Within r2SCAN meta-GGA, La2Zn2Ge [C2/m] is found to have a mean Bader charge (La) of 1.35 e, a mean Bader charge (Zn) of -0.72 e and a mean Bader charge (Ge) of -1.27 e. KScC2O6 [R-3, rhombohedral] was studied in r2SCAN meta-GGA, where its mean Bader charge (K) equals 0.89 e, its mean Bader charge (Sc) equals 2.21 e, its mean Bader charge (C) equals 2.40 e and its mean Bader charge (O) equals -1.32 e. PaMn3Na4Se8 [R-3m, rhombohedral] was studied in r2SCAN meta-GGA, where its mean Bader charge (Na) equals 0.85 e, its mean Bader charge (Mn) equals 1.21 e, its mean Bader charge (Pa) equals 2.19 e and its mean Bader charge (Se) equals -1.16 e. Within r2SCAN meta-GGA, AuZr [P4/nmm, tetragonal] is found to have a mean Bader charge (Zr) of 1.15 e and a mean Bader charge (Au) of -1.07 e. ordered Mg0.5Zn0.5Pd7 [P4/mmm, tetragonal] was studied in r2SCAN meta-GGA, where its mean Bader charge (Mg) equals 1.62 e, its mean Bader charge (Pd) equals -0.16 e and its mean Bader charge (Zn) equals 0.59 e. Within r2SCAN meta-GGA, OsAmRa2O6 [Fm-3m, cubic] is found to have a mean Bader charge (Ra) of 1.61 e, a mean Bader charge (Am) of 2.08 e, a mean Bader charge (Os) of 2.25 e and a mean Bader charge (O) of -1.26 e. Within r2SCAN meta-GGA, La2PdSn8 [P4/mmm] is found to have a mean Bader charge (La) of 1.36 e, a mean Bader charge (Pd) of -0.68 e and a mean Bader charge (Sn) of -0.25 e. Within r2SCAN meta-GGA, RbHgHF6 [P-1, triclinic] is found to have a mean Bader charge (Rb) of 0.94 e, a mean Bader charge (Hg) of 1.92 e, a mean Bader charge (H) of 0.73 e and a mean Bader charge (F) of -0.60 e. Ra2InNbO6 [Fm-3m] was studied in r2SCAN meta-GGA, where its mean Bader charge (Ra) equals 1.63 e, its mean Bader charge (In) equals 1.96 e, its mean Bader charge (Nb) equals 2.83 e and its mean Bader charge (O) equals -1.34 e. Within r2SCAN meta-GGA, UMg2Li2S6 [C2/m, monoclinic] is found to have a mean Bader charge (Li) of 0.91 e, a mean Bader charge (Mg) of 1.71 e, a mean Bader charge (U) of 2.20 e and a mean Bader charge (S) of -1.24 e. Within r2SCAN meta-GGA, RbKCuF6 [P312] is found to have a mean Bader charge (Rb) of 0.94 e, a mean Bader charge (K) of 0.90 e, a mean Bader charge (Cu) of 1.84 e and a mean Bader charge (F) of -0.61 e. Within r2SCAN meta-GGA, NiIr3Sb8 [P2/m] is found to have a mean Bader charge (Ni) of -0.28 e, a mean Bader charge (Ir) of -0.89 e and a mean Bader charge (Sb) of 0.37 e.